Task: estimate the r2SCAN meta-GGA result for LaY4Se5 (C2/m).
Answer: stiffness matrix element C46 -25.9 GPa